Simulation summary

| Crystal | System | Method | Remark | Result |
|---|---|---|---|---|
| amorphous InGaZnO₄ (a-InGaZnO₄) | O atom (bonded to 3 In and 1 Ga; 3.70 Å from the defect) at interstitial H (charge -1; as a hydroxyl; nearest metals Ga at 2.5 Å, Ga at 2.7 Å, In at 2.7 Å, Zn at 2.7 Å and Ga at 2.8 Å) | r²SCAN | such values missed their lab check; a learned potential made the glass; it may ionize in a larger cell; metals trap two of the electrons, and in HSE06 such forms are almost never as stable as charge +1; includes a lasting rearrangement of the glass | ¹⁷O QCC (C_Q) 2.68 MHz; EFG asymmetry parameter η 0.69 |
| amorphous mixed oxide of indium, gallium and zinc in the atomic proportions 1:1:2 | O atom (bonded to 2 In and 1 Ga; 2.78 Å from the defect) at interstitial H (charge -1; as a hydroxyl; nearest metals Zn at 2.3 Å, Zn at 2.4 Å, In at 2.5 Å, Ga at 2.6 Å and Ga at 2.8 Å) | HSE06 on r2SCAN geometries | such values missed their lab check; a learned potential made the glass; it may ionize in a larger cell; metals trap two of the electrons, and in HSE06 such forms are almost never as stable as charge +1 | ¹⁷O QCC (C_Q) 5.05 MHz |
| amorphous In-Ga-Zn oxide (In:Ga:Zn = 1:1:4) | O atom (bonded to 1 In, 1 Ga and 2 Zn; 3.20 Å from the defect) at interstitial H (charge -1; as H on metal; nearest metals Zn at 1.6 Å, Zn at 1.7 Å, Zn at 2.9 Å, Ga at 3.2 Å and In at 3.5 Å) | LAK on r2SCAN geometries | such values missed their lab check; a learned potential made the glass; usually not the lowest form at this charge; includes a lasting rearrangement of the glass | ¹⁷O QCC (C_Q) -2.10 MHz |
| amorphous mixed oxide of indium, gallium and zinc in the atomic proportions 3:2:1 | O atom (bonded to 2 In and 1 Ga at 1.90 to 2.13 Å), defect-free, quenched sample 1 | r²SCAN | such values missed their lab check; a learned potential made the glass | ¹⁷O QCC (C_Q) 4.58 MHz; EFG asymmetry parameter η 0.21 |
| amorphous mixed oxide of indium, gallium and zinc in the atomic proportions 4:2:3 | O atom (of a hydroxyl; neighbours Zn at 1.97 Å (which has 4 O), In at 2.11 Å (5 O); H at 0.967 Å; 0.97 Å from the defect) at interstitial H (charge +1; as a hydroxyl; nearest metals Zn at 2.5 Å, In at 2.6 Å, Ga at 2.6 Å, In at 3.3 Å and Ga at 3.4 Å) | LAK on r2SCAN geometries | such values missed their lab check; a learned potential made the glass; includes a lasting rearrangement of the glass | ¹⁷O QCC (C_Q) -6.36 MHz; EFG asymmetry parameter η 0.58 |
| amorphous mixed oxide of indium, gallium and zinc in the atomic proportions 5:1:6 | O atom (bonded to 1 In and 3 Zn at 1.93 to 2.24 Å), defect-free, quenched sample 3 | LAK on r2SCAN geometries | such values missed their lab check; a learned potential made the glass | ¹⁷O QCC (C_Q) -1.89 MHz |
| amorphous In-Ga-Zn oxide (In:Ga:Zn = 3:1:2) | O atom (bonded to 2 In and 1 Zn at 1.94 to 2.14 Å), defect-free, quenched sample 5 | r2SCAN with semicore states | such values missed their lab check; a learned potential made the glass; the sign means little, as η is near 1 | ¹⁷O QCC (C_Q) -5.71 MHz |
| amorphous mixed oxide of indium, gallium and zinc in the atomic proportions 1:2:1 | O atom (bonded to 3 In and 1 Zn; 2.97 Å from the defect) at interstitial H (charge +1; as a hydroxyl; nearest metals Zn at 2.4 Å, Ga at 2.4 Å, In at 2.4 Å, Ga at 2.8 Å and In at 2.8 Å) | HSE06 on r2SCAN geometries | such values missed their lab check; a learned potential made the glass | ¹⁷O QCC (C_Q) -2.69 MHz |
| amorphous mixed oxide of indium, gallium and zinc in the atomic proportions 2:1:3 | O atom (bonded to 2 In and 2 Ga; 3.59 Å from the defect) at an O vacancy holding one H (charge +1; as H on metal; the missing O was bonded to 2 In, 1 Ga and 1 Zn; nearest metals In at 2.1 Å, In at 2.3 Å, Ga at 2.3 Å, Zn at 3.0 Å and Zn at 3.4 Å) | LAK on r2SCAN geometries | such values missed their lab check; a learned potential made the glass; the sign means little, as η is near 1 | ¹⁷O QCC (C_Q) 1.52 MHz |
| amorphous Ga₂O₃ (a-Ga₂O₃) | O atom (bonded to 3 Ga; 2.89 Å from the defect) at interstitial H (charge -1; as H on metal; nearest metals Ga at 1.7 Å, Ga at 1.8 Å, Ga at 2.6 Å, Ga at 3.2 Å and Ga at 3.4 Å) | LAK on r2SCAN geometries | such values missed their lab check; a learned potential made the glass; usually not the lowest form at this charge | ¹⁷O QCC (C_Q) 4.95 MHz |
| amorphous mixed oxide of indium, gallium and zinc in the atomic proportions 4:1:1 | O atom (bonded to 3 In and 1 Zn at 1.95 to 2.24 Å), defect-free, quenched sample 3 | LAK on r2SCAN geometries | such values missed their lab check; a learned potential made the glass | ¹⁷O QCC (C_Q) 1.71 MHz |
| amorphous Ga-Zn-O with Ga:Zn = 1:1 | O atom (bonded to 4 Zn; 3.89 Å from the defect) at interstitial H (charge -1; as a hydroxyl; nearest metals Ga at 2.4 Å, Ga at 2.5 Å, Zn at 2.5 Å, Ga at 2.7 Å and Ga at 2.9 Å) | HSE06 on r2SCAN geometries | such values missed their lab check; a learned potential made the glass; metals trap two of the electrons, and in HSE06 such forms are almost never as stable as charge +1; includes a lasting rearrangement of the glass; the sign means little, as η is near 1 | ¹⁷O QCC (C_Q) 1.64 MHz |
| amorphous In-Ga oxide (In:Ga = 3:1) | O atom (bonded to 3 In and 1 Ga; 3.07 Å from the defect) at interstitial H (charge +1; as a hydroxyl; nearest metals In at 2.4 Å, Ga at 2.6 Å, In at 2.7 Å, In at 2.9 Å and Ga at 3.2 Å) | r²SCAN | such values missed their lab check; a learned potential made the glass | ¹⁷O QCC (C_Q) 1.07 MHz; EFG asymmetry parameter η 0.24 |
| amorphous In-Zn-O with In:Zn = 5:1 | O atom (bonded to 3 In and 1 Zn; 3.35 Å from the defect) at an O vacancy holding two H (charge 0; as two H on metals; the missing O was bonded to 3 In; nearest metals In at 2.0 Å, In at 2.1 Å, In at 2.3 Å, In at 2.8 Å and In at 3.3 Å) | HSE06 on r2SCAN geometries | such values missed their lab check; a learned potential made the glass; the sign means little, as η is near 1 | ¹⁷O QCC (C_Q) 2.27 MHz |
| amorphous In-Ga-Zn oxide (In:Ga:Zn = 3:1:1) | O atom (bonded to 3 In and 1 Ga; 3.12 Å from the defect) at interstitial H (charge -1; as a hydroxyl; nearest metals In at 2.5 Å, In at 2.6 Å, In at 2.7 Å, Zn at 2.8 Å and In at 2.8 Å) | LAK on r2SCAN geometries | such values missed their lab check; a learned potential made the glass; metals trap two of the electrons, and in HSE06 such forms are almost never as stable as charge +1; includes a lasting rearrangement of the glass | ¹⁷O QCC (C_Q) 2.04 MHz |
| amorphous mixed oxide of indium, gallium and zinc in the atomic proportions 5:1:3 | O atom (bonded to 2 In and 2 Zn; 3.32 Å from the defect) at an O vacancy (charge +2; the missing O was bonded to 2 In and 1 Zn; nearest metals Zn at 2.0 Å, In at 2.4 Å, In at 2.5 Å, In at 3.4 Å and In at 3.5 Å) | LAK on r2SCAN geometries | such values missed their lab check; a learned potential made the glass | ¹⁷O QCC (C_Q) -2.22 MHz |
| amorphous In₂O₃ (a-In₂O₃) | O atom (bonded to 4 In; 2.58 Å from the defect) at an O vacancy holding two H (charge +2; as one H on metal and a hydroxyl; the missing O was bonded to 4 In; nearest metals In at 2.0 Å, In at 2.3 Å, In at 2.4 Å, In at 3.0 Å and In at 3.7 Å) | r²SCAN | such values missed their lab check; a learned potential made the glass | ¹⁷O QCC (C_Q) -2.19 MHz; EFG asymmetry parameter η 0.52 |
| amorphous In-Ga-O with In:Ga = 1:5 | O atom (bonded to 3 Ga; 3.99 Å from the defect) at an O vacancy holding one H (charge -1; as H on metal; the missing O was bonded to 3 Ga; nearest metals Ga at 1.8 Å, Ga at 1.9 Å, Ga at 2.2 Å, Ga at 3.3 Å and Ga at 3.9 Å) | LAK on r2SCAN geometries | such values missed their lab check; a learned potential made the glass; metals trap two of the electrons, and in HSE06 such forms are almost never as stable as charge +1 | ¹⁷O QCC (C_Q) 4.71 MHz |